Simulation summary

- Cu2GaBS4 in I-4: DFT (r2SCAN) Bader volume averaged over Cu sites 13.4 Å³, Bader volume averaged over Ga sites 12.1 Å³, Bader volume averaged over B sites 4.0 Å³, Bader volume averaged over S sites 21.8 Å³
- NiTiZr₂ in P4mm: DFT (r2SCAN) Bader volume averaged over Zr sites 20.2 Å³, Bader volume averaged over Ti sites 13.3 Å³, Bader volume averaged over Ni sites 18.7 Å³
- MgNi3Sn2 in P6/mmm: DFT (r2SCAN) Bader volume averaged over Mg sites 7.6 Å³, Bader volume averaged over Ni sites 16.5 Å³, Bader volume averaged over Sn sites 21.6 Å³
- C15 LaOs2 in Fd-3m: DFT (r2SCAN) Bader volume averaged over La sites 18.5 Å³, Bader volume averaged over Os sites 19.5 Å³
- NbCaO₂N in Pmc2₁: DFT (r2SCAN) Bader volume averaged over Ca sites 11.7 Å³, Bader volume averaged over Nb sites 9.5 Å³, Bader volume averaged over O sites 13.2 Å³, Bader volume averaged over N sites 14.5 Å³
- V₄O₇F₅ in P1: r²SCAN+U Bader volume averaged over V sites 6.6 Å³, Bader volume averaged over O sites 14.7 Å³, Bader volume averaged over F sites 13.5 Å³
- ZnLaSb in P3m1: r²SCAN+rVV10 Bader volume averaged over La sites 24.1 Å³, Bader volume averaged over Zn sites 20.1 Å³, Bader volume averaged over Sb sites 34.3 Å³
- Zn₂Co₃Hf₂ in C2/m: DFT (r2SCAN) Bader volume averaged over Hf sites 13.6 Å³, Bader volume averaged over Co sites 15.3 Å³, Bader volume averaged over Zn sites 14.0 Å³